Relaxed structures from a DFT study of a C vacancy near the interface of SiO2 on 4H-SiC(1-100)

They can include metastable forms and reference structures, such as a clean host or a free molecule. Learned potentials proposed many of the starting structures, and made any amorphous part.

A periodic cell (C79H4O69Si112), relaxed in r2SCAN:
264
Lattice="12.3112 0 0 0 10.0772 0 -0.1149 0.7693 25.09" pbc="T T T"
Si 4.584 5.316 0.148
C 1.522 7.222 0.245
C 4.677 7.235 0.186
H 3.066 10.073 0.175
Si 10.792 5.194 0.344
Si 1.521 5.331 0.315
C 10.706 7.081 0.35
O 7.656 7.272 0.615
C 6.193 4.697 0.939
Si 0.019 2.691 1.143
Si 3.068 2.832 1.123
Si 6.165 2.781 1.081
C 9.185 4.607 1.073
Si 3.087 7.809 1.144
Si 9.206 2.753 1.189
C 0.028 4.581 1.169
C 3.083 4.723 1.176
Si 6.143 7.837 1.204
Si 9.198 7.821 1.219
Si 12.284 7.803 1.166
C 3.076 9.68 1.201
C 6.192 9.696 1.184
C 9.208 9.691 1.187
C 12.263 9.68 1.188
Si 1.526 0.238 2.041
Si 4.62 0.27 2.027
C 1.561 2.131 2.025
C 10.765 2.129 2.048
C 4.61 2.175 1.981
Si 10.751 0.231 2.09
Si 7.689 0.253 2.099
C 7.668 2.146 2.053
Si 6.152 5.273 2.828
Si -0.005 5.244 2.941
Si 3.076 5.294 2.94
Si 9.197 5.258 2.878
C -0.014 7.146 2.931
C 3.071 7.184 2.928
C 6.132 7.171 2.935
C 9.218 7.159 2.949
Si 10.761 2.748 3.818
Si 1.537 2.751 3.809
Si 4.604 2.761 3.785
Si 7.676 2.757 3.816
C 1.536 4.64 3.833
C 4.623 4.647 3.782
C 7.669 4.644 3.779
C 10.744 4.636 3.797
Si 1.524 7.789 3.821
Si 4.599 7.802 3.825
Si 7.678 7.785 3.837
Si 10.764 7.775 3.834
C 1.519 9.678 3.82
C 4.61 9.694 3.81
C 10.756 9.666 3.849
C 7.688 9.674 3.851
Si -0.012 0.226 4.72
Si 3.064 0.231 4.702
Si 6.142 0.234 4.713
Si 9.225 0.227 4.735
C -0.01 2.124 4.7
C 3.07 2.126 4.689
C 6.138 2.127 4.684
C 9.222 2.124 4.708
Si 1.523 5.263 5.61
Si 4.611 5.266 5.572
Si 7.677 5.265 5.574
Si 10.751 5.261 5.585
C 1.523 7.158 5.605
C 4.601 7.163 5.596
C 7.683 7.157 5.601
C 10.76 7.153 5.605
Si -0.02 2.742 6.479
Si 3.061 2.741 6.466
Si 6.142 2.741 6.456
Si 9.225 2.741 6.487
C -0.029 4.631 6.49
C 3.071 4.631 6.486
C 6.139 4.629 6.457
C 9.219 4.63 6.474
Si -0.018 7.776 6.502
Si 3.063 7.777 6.494
Si 6.145 7.781 6.482
Si 9.224 7.779 6.494
C -0.016 9.665 6.496
C 3.059 9.667 6.481
C 6.145 9.669 6.482
C 9.229 9.668 6.503
C 4.604 2.111 7.325
C 1.512 2.112 7.354
C 7.68 2.113 7.352
C 10.765 2.12 7.393
Si 1.519 10.294 7.378
Si 4.602 10.293 7.358
Si 7.686 10.296 7.374
Si 10.766 10.298 7.398
Si 6.136 5.253 8.232
C 6.155 7.145 8.247
Si -0.037 5.253 8.279
Si 3.067 5.25 8.279
Si 9.22 5.256 8.26
C -0.026 7.146 8.287
C 3.067 7.145 8.277
C 9.224 7.149 8.268
Si 1.5 2.722 9.129
Si 4.606 2.73 9.082
Si 7.676 2.733 9.125
C 1.502 4.612 9.148
C 7.668 4.62 9.097
Si 4.63 7.757 9.146
C 4.607 9.641 9.124
C 7.692 9.659 9.145
Si 10.763 2.737 9.186
C 4.62 4.619 9.165
C 10.739 4.628 9.209
Si 1.521 7.767 9.164
Si 7.687 7.773 9.152
Si 10.743 7.772 9.185
C 1.513 9.654 9.159
C 10.768 9.662 9.177
C 3.065 2.07 9.918
C 6.12 2.092 9.963
C 9.208 2.102 10.024
Si 3.072 10.249 10.014
Si 6.14 10.285 9.999
Si 9.227 10.296 10.05
C -0.004 2.116 10.108
Si -0.012 10.288 10.091
Si 7.657 5.252 10.848
Si 1.494 5.251 10.922
C 1.525 7.142 10.944
C 4.672 7.13 10.93
C 7.69 7.151 10.932
Si 4.657 5.237 10.983
Si 10.728 5.273 11.021
C 10.722 7.166 10.991
Si 3.046 2.714 11.62
Si 6.075 2.689 11.721
Si 9.218 2.699 11.801
C 3.045 4.603 11.751
C 9.129 4.576 11.782
Si 3.12 7.713 11.782
Si -0.027 7.769 11.826
Si 6.182 7.815 11.828
C 3.085 9.584 11.797
C 6.147 9.69 11.766
C 9.23 9.708 11.838
Si -0.008 2.764 11.927
C 6.216 4.563 11.86
C -0.035 4.657 11.926
Si 9.186 7.831 11.869
C -0.009 9.635 11.891
C 4.522 2.103 12.607
C 7.612 2.124 12.637
C 1.616 2.058 12.651
C 10.743 2.095 12.721
Si 1.579 10.229 12.699
Si 4.601 10.289 12.661
Si 7.658 10.334 12.683
Si 10.769 10.298 12.796
O 8.703 4.953 13.156
O 3.296 6.941 13.237
O 12.214 7.092 13.324
Si 7.158 4.456 13.528
Si 2.999 5.349 13.46
O 6.391 7.489 13.451
O 8.988 7.562 13.497
Si 0.082 5.492 13.622
H 10.678 2.49 13.745
O 7.315 2.843 13.89
O 2.115 2.539 13.952
Si 3.759 2.782 14.144
H 4.639 9.825 14.063
O 1.57 5.268 14.198
O 1.745 9.708 14.227
O 7.619 9.708 14.193
O 4.001 4.409 14.344
Si 7.666 8.075 14.328
O 10.824 9.811 14.361
O 11.402 4.994 14.798
O 6.634 5.116 14.869
O 4.152 2.07 15.514
Si 1.771 8.975 15.667
O 2.805 7.718 15.761
O 7.662 7.753 15.909
O 0.247 8.479 15.936
Si 11.193 9.364 15.881
Si 11.328 4.617 16.374
Si 6.096 5.131 16.391
O 10.984 3.041 16.541
O 5.075 6.388 16.481
O 9.97 8.605 16.583
O 11.519 0.561 16.796
O 2.276 10.068 16.766
Si 3.987 7.499 16.865
Si 4.173 2.81 16.955
O 5.466 3.754 16.961
O 10.11 5.424 17.039
O 0.437 4.879 17.145
O 4.62 8.997 17.142
O 2.942 3.834 17.182
Si 8.522 8.274 17.221
O 7.408 5.217 17.279
Si 11.685 1.954 17.521
O 0.921 2.369 17.736
Si 3.57 10.113 17.757
Si 1.496 3.878 17.883
O 7.781 9.559 17.919
O 4.162 1.535 17.963
Si 8.804 5.467 17.994
O 3.259 7.061 18.249
O 8.686 7.076 18.335
O 11.051 1.954 18.999
O 8.928 4.259 19.091
O 3.14 9.549 19.218
O 1.69 4.27 19.435
Si 7.945 10.105 19.465
Si 3.244 7.967 19.597
O 7.828 1.689 19.675
O 9.483 9.671 19.724
Si 8.5 3.13 20.218
O 4.658 7.72 20.33
O 1.933 7.544 20.409
O 6.881 9.244 20.393
O 11.547 8.038 20.481
Si 11.199 2.014 20.614
Si 1.107 4.245 20.943
Si 10.483 9.212 20.907
O 9.803 2.689 21.082
O 0.118 2.961 21.1
Si 0.518 7.265 21.131
Si 6.06 7.995 21.082
O 0.312 5.652 21.173
O 6.877 6.592 21.168
O 11.345 10.581 21.209
O 7.6 4.024 21.256
O 2.382 4.087 21.974
Si 7.727 5.467 22.006
O 9.438 8.666 22.018
O 9.237 6.103 22.136
O 0.65 7.882 22.611
O 5.634 8.313 22.619
Si 9.303 7.454 23.137
O 3.002 8.933 23.112
Si 2.747 4.528 23.488
O 7.211 5.28 23.559
Si 1.456 8.802 23.64
Si 4.541 8.932 23.63
O 4.086 5.472 23.728
O 0.823 10.322 23.684
O 5.001 10.508 23.733
O 7.683 0.816 23.879
O 10.531 0.881 23.899
O 1.469 5.446 23.913
H 10.762 5.554 24.017
O 10.574 8.125 24.019
Si 6.207 1.12 24.56
Si 12.028 1.064 24.554
Si 9.103 1.212 24.597
O 2.898 3.294 24.572
O 6.024 2.732 24.73
O -0.056 2.687 24.753
O 9.082 2.836 24.791
Si 7.695 6.075 24.949

A periodic cell (C79H4O69Si112, charge -1, net moment 1 μB), relaxed in r2SCAN:
264
Lattice="12.3112 0 0 0 10.0772 0 -0.1149 0.7693 25.09" pbc="T T T"
Si 7.593 5.204 0.218
Si 4.513 5.258 0.196
C 1.492 7.165 0.245
C 4.626 7.165 0.19
H 3.02 10.01 0.178
Si 10.742 5.122 0.327
Si 1.466 5.277 0.315
C 10.783 7.001 0.344
O 7.534 6.954 0.595
Si 9.19 7.732 1.037
Si 3.012 2.765 1.126
C 6.064 4.573 1.061
C 9.12 4.564 1.11
C 9.153 9.623 1.147
Si 12.279 2.632 1.155
Si 6.086 2.675 1.15
Si 9.152 2.694 1.203
C 12.287 4.516 1.172
C 3.02 4.658 1.192
Si 3.046 7.748 1.152
Si 6.067 7.74 1.218
Si 12.276 7.741 1.205
C 3.029 9.616 1.203
C 6.169 9.606 1.175
C 12.219 9.619 1.189
Si 1.479 0.178 2.048
Si 4.577 0.175 2.038
C 1.511 2.071 2.034
C 4.539 2.083 2.01
Si 7.657 0.173 2.097
Si 10.696 0.154 2.08
C 7.619 2.074 2.073
C 10.709 2.068 2.053
Si 6.087 5.205 2.91
Si 9.161 5.222 2.907
Si 12.268 5.192 2.947
C 3.034 7.124 2.935
C 6.092 7.1 2.95
C 9.18 7.116 2.865
Si 3.024 5.238 2.958
C 12.279 7.089 2.955
Si 1.492 2.695 3.822
Si 4.55 2.693 3.811
Si 7.637 2.697 3.838
Si 10.716 2.693 3.827
C 1.492 4.583 3.845
C 4.562 4.583 3.818
C 7.633 4.586 3.804
C 10.706 4.584 3.806
Si 1.496 7.736 3.838
Si 4.561 7.748 3.831
Si 7.661 7.728 3.811
Si 10.716 7.726 3.802
C 1.481 9.625 3.827
C 4.574 9.632 3.819
C 10.714 9.612 3.841
C 7.653 9.616 3.85
Si 3.03 0.176 4.713
Si 6.104 0.18 4.718
Si 9.193 0.172 4.74
Si 12.253 0.177 4.721
C 3.02 2.07 4.708
C 6.095 2.073 4.697
C 9.182 2.071 4.721
C 12.255 2.074 4.706
Si 1.488 5.218 5.621
Si 4.569 5.22 5.599
Si 7.647 5.219 5.591
Si 10.719 5.221 5.591
C 1.498 7.11 5.615
C 4.574 7.116 5.605
C 7.662 7.11 5.586
C 10.725 7.111 5.59
Si 3.02 2.697 6.48
Si 6.107 2.697 6.466
Si 9.191 2.698 6.496
Si 12.254 2.7 6.484
C 3.034 4.587 6.504
C 6.107 4.585 6.471
C 9.191 4.588 6.485
C 12.249 4.589 6.498
Si 3.034 7.739 6.504
Si 6.127 7.741 6.482
Si 9.193 7.741 6.492
Si 12.263 7.738 6.499
C 3.03 9.625 6.488
C 6.119 9.626 6.486
C 9.2 9.626 6.506
C 12.261 9.624 6.495
C 4.569 2.072 7.335
C 1.473 2.071 7.365
C 7.646 2.071 7.36
C 10.731 2.083 7.403
Si 1.488 10.247 7.379
Si 7.66 10.248 7.377
Si 4.573 10.254 7.355
Si 10.734 10.261 7.395
Si 6.112 5.221 8.239
Si 3.042 5.22 8.29
Si 9.2 5.226 8.266
Si 12.248 5.223 8.282
C 3.051 7.112 8.286
C 6.137 7.111 8.251
C 9.205 7.117 8.272
C 12.259 7.114 8.287
Si 1.47 2.693 9.133
Si 4.579 2.7 9.087
Si 7.651 2.702 9.127
C 7.647 4.591 9.103
Si 4.615 7.729 9.149
C 4.588 9.613 9.129
Si 10.738 2.71 9.192
C 1.476 4.584 9.156
C 4.598 4.589 9.175
C 10.719 4.601 9.216
Si 1.499 7.744 9.151
Si 7.668 7.748 9.152
Si 10.723 7.747 9.187
C 1.489 9.628 9.164
C 7.673 9.631 9.155
C 10.748 9.636 9.183
C 3.037 2.045 9.92
C 6.097 2.067 9.966
C 9.184 2.077 10.029
Si 3.047 10.226 10.013
Si 6.123 10.259 10.004
C -0.029 2.097 10.12
Si -0.03 10.269 10.095
Si 9.207 10.272 10.055
Si 7.644 5.235 10.848
Si 1.475 5.236 10.921
C 1.512 7.126 10.935
C 4.662 7.111 10.94
C 7.679 7.133 10.948
Si 4.642 5.218 10.986
Si 10.714 5.257 11.021
C 10.708 7.149 11.002
Si 3.026 2.698 11.615
Si 6.061 2.675 11.714
Si 9.203 2.683 11.797
C 3.026 4.587 11.751
C 9.12 4.559 11.775
Si 3.105 7.697 11.78
Si -0.033 7.767 11.813
Si 6.171 7.801 11.845
C 3.071 9.566 11.801
C 6.134 9.672 11.774
C 9.22 9.691 11.85
Si -0.022 2.753 11.937
C 6.204 4.549 11.864
C -0.052 4.65 11.939
Si 9.174 7.815 11.888
C -0.023 9.627 11.895
C 4.51 2.088 12.589
C 7.598 2.115 12.633
C 1.608 2.047 12.661
C 10.726 2.086 12.727
Si 1.566 10.22 12.692
Si 4.588 10.273 12.657
Si 7.645 10.329 12.674
Si 10.759 10.289 12.802
O 8.702 4.944 13.149
O 3.269 6.928 13.241
O 12.249 7.114 13.32
Si 7.16 4.447 13.522
Si 2.984 5.334 13.455
O 6.388 7.503 13.481
O 8.976 7.567 13.528
Si 0.08 5.516 13.619
H 10.653 2.479 13.751
O 7.307 2.836 13.891
O 2.127 2.518 13.964
Si 3.773 2.776 14.12
H 4.623 9.829 14.068
O 1.559 5.241 14.206
O 1.733 9.713 14.228
O 7.613 9.733 14.199
O 4.01 4.406 14.322
Si 7.66 8.105 14.354
O 10.831 9.837 14.384
O 11.377 5.131 14.816
O 6.681 5.129 14.872
O 4.241 2.088 15.481
Si 1.775 9.01 15.676
O 2.807 7.749 15.775
Si 11.202 9.426 15.909
O 7.663 7.849 15.958
O 0.251 8.534 15.984
O 11.051 3.116 16.425
Si 11.348 4.708 16.374
Si 6.144 5.186 16.388
O 5.123 6.446 16.428
O 9.975 8.691 16.628
O 11.531 0.636 16.816
Si 4.041 7.56 16.826
O 2.3 10.12 16.752
Si 4.221 2.866 16.9
O 5.504 3.817 16.966
O 2.968 3.88 17.032
O 0.468 4.953 17.139
O 10.145 5.463 17.126
O 4.659 9.073 17.062
O 7.448 5.286 17.29
Si 8.524 8.38 17.27
Si 11.719 2.066 17.46
O 0.962 2.446 17.707
Si 3.617 10.182 17.708
Si 1.566 3.949 17.812
O 4.186 1.61 17.93
O 7.819 9.669 18.018
Si 8.819 5.558 18.051
O 3.384 7.125 18.244
O 8.693 7.168 18.369
O 11.042 2.231 18.911
O 8.912 4.408 19.205
O 3.242 9.621 19.182
O 1.901 4.354 19.338
Si 8.115 10.244 19.55
Si 3.452 8.054 19.573
O 9.69 9.837 19.623
O 7.964 1.827 19.839
O 4.933 7.883 20.178
O 11.894 8.239 20.192
Si 8.624 3.294 20.385
Si 11.349 2.212 20.506
O 2.237 7.597 20.498
O 7.131 9.374 20.556
Si 10.843 9.405 20.685
Si 1.277 4.385 20.831
O 11.685 0.698 20.961
O 0.264 3.141 20.971
O 0.464 5.782 20.984
Si 0.719 7.385 21.005
O 9.986 2.819 21.13
Si 6.221 8.119 21.121
O 7.021 6.714 21.228
O 7.874 4.229 21.523
O 2.484 4.178 21.927
O 9.991 8.947 21.932
Si 7.923 5.741 22.183
O 9.354 6.482 22.352
O 0.679 7.924 22.508
O 5.597 8.343 22.603
O 2.967 8.914 23.147
Si 9.481 8.008 23.164
Si 2.745 4.511 23.489
Si 1.41 8.772 23.648
Si 4.503 8.901 23.645
O 7.318 5.663 23.724
O 0.791 10.297 23.689
O 7.621 0.839 23.84
O 4.093 5.423 23.765
O 4.939 10.483 23.761
O 10.488 0.868 23.883
O 1.451 5.412 23.9
H 10.675 5.412 24.03
O 10.928 8.073 24.054
Si 11.981 1.012 24.56
Si 6.164 1.079 24.569
Si 9.049 1.175 24.577
O 2.857 3.258 24.561
O -0.097 2.635 24.765
O 5.962 2.691 24.767
O 9.027 2.803 24.796

A periodic cell (C79H4O69Si112, charge -2), relaxed in r2SCAN:
264
Lattice="12.3112 0 0 0 10.0772 0 -0.1149 0.7693 25.09" pbc="T T T"
Si 7.518 4.344 0.089
C 10.582 7.016 0.138
Si 10.671 5.122 0.244
Si 4.508 5.272 0.238
C 1.458 7.146 0.235
C 4.612 7.171 0.214
H 3.008 10.006 0.189
Si 1.44 5.255 0.304
O 7.575 7.245 0.619
Si 9.094 2.598 1.071
Si 12.239 2.632 1.133
Si 6.123 2.701 1.077
Si 3.006 2.758 1.136
C 9.144 4.504 1.087
C 12.236 4.536 1.13
C 5.97 4.608 1.129
Si 3.021 7.746 1.149
Si 9.089 7.72 1.136
Si 12.155 7.723 1.054
C 2.98 4.655 1.194
Si 6.116 7.763 1.195
C 2.998 9.611 1.215
C 6.099 9.633 1.193
C 9.137 9.576 1.171
C 12.189 9.601 1.163
Si 1.439 0.171 2.028
Si 4.544 0.209 2.044
Si 10.658 0.162 2.039
C 10.696 2.047 2.038
C 1.477 2.072 2.026
C 4.516 2.09 2.034
Si 7.631 0.157 2.072
C 7.605 2.019 2.08
Si 9.136 5.18 2.848
Si 3 5.23 2.949
Si 6.052 5.218 2.879
Si 12.216 5.183 2.903
C 3.003 7.12 2.936
C 9.151 7.077 2.917
C 12.211 7.086 2.871
C 6.067 7.116 2.959
Si 1.461 2.689 3.802
Si 4.528 2.696 3.792
Si 7.614 2.676 3.796
Si 10.69 2.678 3.785
C 1.451 4.583 3.831
C 4.532 4.586 3.829
C 7.604 4.572 3.784
C 10.678 4.564 3.797
Si 1.441 7.729 3.783
Si 4.539 7.743 3.825
Si 7.625 7.715 3.818
Si 10.684 7.709 3.789
C 1.447 9.616 3.818
C 4.538 9.628 3.832
C 10.688 9.599 3.829
C 7.626 9.597 3.854
Si 2.993 0.175 4.695
Si 6.085 0.172 4.699
Si 9.162 0.164 4.71
Si 12.223 0.167 4.697
C 2.99 2.069 4.709
C 6.072 2.065 4.694
C 9.163 2.062 4.712
C 12.23 2.064 4.703
Si 1.455 5.21 5.598
Si 4.542 5.209 5.585
Si 7.625 5.203 5.56
Si 10.693 5.2 5.564
C 1.458 7.106 5.594
C 4.543 7.107 5.611
C 7.633 7.095 5.605
C 10.703 7.096 5.59
Si 6.086 2.69 6.445
Si 2.996 2.692 6.465
Si 9.174 2.689 6.471
Si 12.231 2.691 6.466
C 3.002 4.583 6.503
C 6.084 4.578 6.466
C 9.167 4.578 6.479
C 12.224 4.58 6.495
Si 3.005 7.729 6.481
Si 6.096 7.729 6.474
Si 9.172 7.725 6.48
Si 12.232 7.726 6.481
C 2.998 9.618 6.488
C 6.093 9.616 6.489
C 9.177 9.615 6.503
C 12.236 9.615 6.493
C 4.548 2.066 7.33
Si 4.549 10.246 7.347
C 1.45 2.067 7.364
C 7.629 2.066 7.354
C 10.712 2.073 7.401
Si 1.46 10.25 7.367
Si 7.637 10.248 7.363
Si 10.712 10.252 7.386
Si 6.094 5.212 8.224
Si 9.178 5.214 8.249
Si 3.016 5.211 8.277
Si 12.227 5.212 8.268
C 3.023 7.107 8.283
C 6.115 7.104 8.259
C 9.182 7.108 8.277
C 12.238 7.107 8.288
Si 1.451 2.687 9.123
Si 4.561 2.694 9.073
Si 7.635 2.695 9.111
C 7.627 4.584 9.101
Si 4.592 7.722 9.145
C 4.565 9.606 9.128
Si 10.721 2.701 9.18
C 1.453 4.577 9.156
C 4.578 4.585 9.171
C 10.698 4.594 9.213
Si 1.477 7.732 9.151
Si 7.647 7.736 9.158
Si 10.701 7.737 9.184
C 1.467 9.619 9.16
C 7.652 9.621 9.152
C 10.727 9.626 9.183
C 3.019 2.039 9.918
C 6.081 2.061 9.96
C 9.168 2.067 10.025
Si 3.029 10.219 10.002
Si 6.101 10.253 9.994
Si 9.19 10.261 10.047
C -0.045 2.089 10.123
Si 12.259 10.262 10.086
Si 7.629 5.227 10.841
Si 1.458 5.227 10.915
C 1.493 7.118 10.939
C 4.648 7.109 10.949
Si 4.627 5.215 10.977
Si 10.699 5.249 11.012
C 7.661 7.125 10.963
C 10.69 7.143 11.009
Si 3.013 2.694 11.609
Si 6.05 2.675 11.704
C 3.011 4.582 11.746
Si 9.191 2.678 11.788
C 9.107 4.553 11.768
Si 3.087 7.692 11.776
Si -0.049 7.756 11.817
C 3.053 9.563 11.795
C 6.12 9.67 11.773
C 9.202 9.686 11.85
Si -0.035 2.746 11.937
C 6.19 4.547 11.866
C 12.244 4.641 11.938
Si 6.161 7.797 11.867
Si 9.156 7.808 11.9
C -0.035 9.62 11.895
C 4.5 2.086 12.579
C 7.585 2.118 12.626
Si 4.571 10.274 12.648
C 1.6 2.045 12.667
C 10.712 2.078 12.729
Si 1.557 10.217 12.694
Si 7.631 10.333 12.672
Si 10.746 10.28 12.798
O 8.696 4.947 13.141
O 3.252 6.927 13.24
O 12.231 7.1 13.325
Si 2.977 5.33 13.446
Si 7.155 4.448 13.519
O 6.39 7.532 13.518
Si 0.073 5.501 13.618
O 8.966 7.582 13.55
H 10.635 2.473 13.752
O 7.302 2.836 13.886
O 2.132 2.51 13.971
Si 3.778 2.777 14.114
H 4.601 9.828 14.057
O 1.555 5.233 14.2
O 1.745 9.719 14.23
O 7.605 9.765 14.205
O 4.014 4.408 14.307
Si 7.669 8.141 14.394
O 10.83 9.796 14.371
O 11.39 5.094 14.825
O 6.707 5.13 14.882
O 4.289 2.097 15.466
Si 1.817 9.012 15.677
O 2.863 7.764 15.769
Si 11.261 9.427 15.893
O 7.723 7.953 16.015
O 0.298 8.516 15.974
Si 11.378 4.725 16.399
Si 6.185 5.197 16.404
O 5.178 6.469 16.433
O 11.051 3.145 16.518
O 11.646 0.679 16.705
O 10.065 8.719 16.686
Si 4.089 7.578 16.831
O 2.336 10.124 16.755
Si 4.251 2.873 16.886
O 5.528 3.834 16.979
O 2.983 3.872 16.969
O 0.508 4.978 17.141
O 10.184 5.522 17.117
O 4.703 9.094 17.064
O 7.493 5.307 17.3
Si 8.616 8.432 17.342
Si 11.761 2.054 17.48
Si 3.649 10.189 17.72
O 0.983 2.487 17.76
Si 1.617 3.981 17.811
O 4.207 1.624 17.922
Si 8.868 5.58 18.063
O 3.427 7.14 18.241
O 8.064 9.739 18.177
O 8.744 7.185 18.399
O 11.069 2.033 18.929
O 9.001 4.413 19.19
O 3.28 9.617 19.189
O 2.043 4.411 19.304
Si 3.524 8.052 19.587
Si 8.214 10.283 19.755
O 8.114 1.878 19.974
O 5.021 7.891 20.14
O 9.682 9.705 20.144
O 12.077 8.279 20.194
Si 11.463 2.186 20.508
Si 8.773 3.379 20.461
O 2.354 7.557 20.543
O 7.077 9.49 20.625
O 0.415 3.116 20.822
Si 1.393 4.39 20.796
O 0.526 5.759 20.925
Si 11.064 9.363 20.921
O 11.823 0.715 21.048
Si 0.829 7.349 21.033
O 10.167 2.91 21.138
O 7.165 6.826 21.185
Si 6.255 8.168 21.154
O 8.116 4.404 21.565
O 2.549 4.189 21.927
Si 7.946 5.896 22.278
O 10.793 8.7 22.326
O 0.774 7.777 22.571
O 5.591 8.291 22.613
O 9.249 6.767 22.729
O 2.99 8.85 23.112
Si 2.76 4.51 23.515
Si 9.804 8.15 23.468
O 7.145 5.721 23.663
Si 1.464 8.739 23.657
Si 4.507 8.86 23.668
O 8.726 9.299 23.713
O 0.826 10.252 23.694
O 10.575 0.81 23.83
O 4.084 5.437 23.796
O 4.864 10.442 23.751
O 7.439 1.148 23.853
O 1.439 5.388 23.886
H 10.698 5.288 23.992
Si 8.989 0.851 24.43
Si 11.999 1.02 24.54
Si 6.021 1.134 24.582
O 2.823 3.252 24.569
O -0.05 2.634 24.747
O 9.193 2.557 24.78
O 5.571 2.674 24.776
